Calculated properties

## scission of surface-bound Al(C₂H₅)F₂ into surface-bound AlF₂ and C₂H₅ on the Al/Ir termination of IrAl(110)
rev-vdW-DF2 results
remark: the saddle has no imaginary mode on a rigid slab; an earlier saddle may be higher
Al-C distance in the transition state (breaking bond): 2.83 Å
net Bader charge on the adsorbate in the transition state: 0.29 e
zero-point correction to the forward barrier: -0.02 eV

## subsurface interstitial C under the Al-terminated θ-CuAl2(001) surface, 1.4 C atoms/nm², most stable site 2.15 to 4.3 Å deep
r2SCAN+rVV10 on rescaled rev-vdW-DF2 geometries results
remark: the same calculation in rev-vdW-DF2 missed its lab check on pure metals
absorption energy (C taken from gaseous CH4 minus 2 H2, negative if exothermic): 2.69 eV
energy relative to C on the surface: 0.50 eV

## initially bare Mo(110), after adsorbing 7.2 H per nm², 0.84 nm² cell
r2SCAN+rVV10 results
remark: from a provisional projection
mean H-Mo ICOHP (added H bonded to 3 Mo): -1.58 eV
mean H-Mo bond order ICOBI (added H bonded to 3 Mo): 0.23

## a single Rh adatom at an A step (with a square microfacet), with Co in every second site of its edge, of Rh(111)
GGA-PBEsol results
remark: the same calculation in r2SCAN+rVV10 missed its lab check on metal adatoms; the added element's arrangement is assumed
adsorption energy at the step's foot, from the free atom (negative if bound): -6.276 eV

## aqueous cleavage of the Si-O bond of Si(OSi(OH)3)2F-OSi(OH)3 (a cluster model of SiO2) by HF2⁻, 3 further explicit waters, etchant at 1 mol/L, associative path
B3LYP-D4/C-PCM results
remark: this method missed its lab check
Gibbs energy rise at 25 °C (between the two points that set ωB97M-V's barrier): 54.7 kJ/mol

## baddeleyite-type hafnium(IV) oxide, Mo interstitial (Moᵢ), charge +3, spin 1/2, about C1 symmetry
PBEsol on HSE06 geometries results
net spin on all the Hf atoms: 0.09 electrons
net spin on all the Mo atoms: 0.62 electrons
net spin on all the O atoms: 0.29 electrons

## hydroxylated bixbyite In2O3(111), with 3.4 bridging OH per nm², N atom (in C9H24HfN3; bonded to 2 C and Hf, and to In of the surface) of the adsorbed product of the step O-H* + Hf(NEtMe)4 → O-Hf(NEtMe)3* + HNEtMe, coverage 0.56 per nm²
r2SCAN ΔSCF on r2SCAN+rVV10 geometries results
remark: not checked against measurements; the product may have lower forms
core-level N 1s binding-energy shift (relative to N bonded to 2 C and Hf in gaseous Hf(NEtMe)4): -0.81 eV
initial-state part of the N 1s shift (relative to N bonded to 2 C and Hf in gaseous Hf(NEtMe)4): 0.29 eV
final-state (screening) part of the N 1s shift (relative to N bonded to 2 C and Hf in gaseous Hf(NEtMe)4): -1.10 eV

## cubic titanium(III) nitride (TiN) [Fm3̄m, No. 225], Al randomly substituted for Ti, 5.8 per 100 lattice sites, or 12% of the Ti sites
LDA on PBEsol geometries results
density of states at the Fermi level: 0.37 states/(eV atom)

## aqueous equilibrium [AsO2(HO2)2]⁻ + H2O2 + H2O ⇌ [As(HO2)3(OH)3]⁻, ligand, in any protonation state: peroxide
DLPNO-CCSD(T)/CBS//B3LYP-D4 plus ωB97M-V/SMD solvation with no outer waters results
remark: not checked against measurements, and ωB97M-V/SMD's mean absolute error on binding constants is 8.1 log units
log10 of the equilibrium constant at 25 °C: -9.4

## α-quartz silicon(IV) oxide, Pd hopping between interstitial positions, path: the lowest for long-range travel along one line, charge +1
GGA-PBEsol results
remark: a rival form or path lies close; the supercell may bias an open shell's anisotropy; not checked against measurements
slope of the migration barrier with tensile biaxial strain in the (001) plane: -24 meV/%
slope of the migration barrier with tensile strain under uniaxial stress along [100] (minimum over orientations): -27 meV/%
slope of the migration barrier with tensile strain under uniaxial stress along [100] (maximum over orientations): 5 meV/%

## amorphous InGaZnO₄ with a low mass density of 5.24 g cm⁻³, O atom (bonded to 1 Ga and 2 Zn; 2.88 Å from the defect) at interstitial H (charge +1; as a hydroxyl; nearest metals Zn at 2.6 Å, In at 2.6 Å, In at 2.7 Å, Zn at 2.9 Å and Zn at 3.1 Å)
r²SCAN results
remark: such values missed their lab check; a learned potential made the glass
quadrupole coupling C_Q of ¹⁷O: -4.60 MHz
field-gradient asymmetry η: 0.83

## isolated neutral Tc–Tc diatomic system, lowest electronic state found, spin-unrestricted
scalar-relativistic r2SCAN results
net number of unpaired spins (0.3 Å apart): 2
net number of unpaired spins (0.35 Å apart): 2
net number of unpaired spins (0.5 Å apart): 2
net number of unpaired spins (0.6 Å apart): 4
net number of unpaired spins (0.7 Å apart): 4
net number of unpaired spins (0.8 Å apart): 2